First-principles data

Task: estimate the evGW@r2SCAN result for half-Heusler ZrPdSn.
Answer: calculated Eg 0.85 eV